* dissociation of aqueous [Ti(C$_6$H$_5$O$_7$)(OH)(H$_2$O)$_2$] into H⁺ and [Ti(C$_6$H$_5$O$_7$)(OH)$_2$(H$_2$O)]⁻, ligand, in any protonation state: citrate: r2SCAN-D4/SMD//B3LYP-D4 with 12 explicit outer waters (remark: the same calculation in ωB97M-V/SMD missed its lab check; the method's mean absolute error on like measurements is 2.6 log units) negative base-10 logarithm of the acid dissociation constant at 25 °C 3.3
* amorphous InGaZnO_x (In/Ga/Zn molar ratio 10/1/1), In atom (bonded to 6 O; 3.64 Å from the defect) at interstitial H (charge +1; as a hydroxyl; nearest metals Ga at 2.4 Å, In at 2.6 Å, In at 2.9 Å, In at 3.1 Å and In at 3.3 Å): LAK on r2SCAN geometries (remark: such values missed their lab check, which had only other elements; a learned potential made the glass; includes a lasting rearrangement of the glass) nuclear quadrupole interaction constant C_Q(¹¹⁵In) 177 MHz
* CoSi$_2$(111) (bare, Si-Co-Si termination), surface Co atom (bonded to 7 Si, and to N of the adsorbate; 0.5 Å below the adsorbate-free surface's top heavy atom) beside intact adsorbed NH2, adsorbate coverage of 0.91 per nm²: r2SCAN+rVV10 shortest Co–Si bond length 2.29 Å, longest Co–Si bond length 2.41 Å, r(Co_surf–N_ads) 2.06 Å
* the reaction CH3CH(CH2)OH* → CH3C(CH2)OH* + H* on Cu(111): r2SCAN+rVV10//rev-vdW-DF2 (remark: the same calculation in rev-vdW-DF2 missed its lab check) activation energy from the adsorbed reactant 0.75 eV
* non-crystalline Al$_2$O$_3$ with 7.2 surface OH groups per square nanometer, reaction Mo(cht)(CO)3 → Mo(cht)(CO)2* + CO (Mo(cht)(CO)3 = tricarbonyl(cycloheptatriene)molybdenum) at a full inhibitor layer of aniline (bound by aniline + OH* → C6H6N* + H2O; 4.5 per nm²), at a gas pressure of 10 Pa, in a 1.11 nm² simulation cell: transition-state theory on rev-vdW-DF2//r2SCAN+rVV10 (remark: not checked against measurements; a structure isn't fully relaxed; from a constrained structure, not a true saddle; one patch of a glass that a learned potential made; other bonds change too; the final products' energy is unknown; the slab has a lower form; with estimated vibrations) log10 of the site-normalised net rate (s⁻¹) at 150 °C, parallel reactions not considered -103.0, log10 of the site-normalised net rate (s⁻¹) at 250 °C, parallel reactions not considered -83.8, log10 of the site-normalised net rate (s⁻¹) at 350 °C, parallel reactions not considered -70.7
* water-induced Si–N bond scission in aqueous Si(NH$_2$)$_3$-NHSi(CH$_3$)$_3$ (a molecular model of SiCN), associative pathway in pure water, 3 extra explicit H2O: ωB97M-V/SMD//B3LYP-D4 (remark: this method missed its lab check; ωB97M-V's Si-N barriers are far below those from measured etch rates) Gibbs energy of activation at 25 °C taken as the largest increase from the reactants or any preceding minimum 78.3 kJ mol⁻¹, log10(k$_{Eyring}$/s⁻¹) per bond at 25 °C in pure water -0.9
* Ta(110) with a top layer of composition Ta0.75Ir0.25: RPBE (remark: the added element's arrangement is assumed) work function Φ 4.35 eV
* beta-N$_4$Si$_3$, nearest-neighbor C$_\text{Si}$–P$_\text{Si}$ pair, charge -1, C1 symmetry, local vibrational mode: the highest of 5, mainly a stretch of N-P: RPBE at r2SCAN's lattice mode frequency (harmonic) 1279 cm-1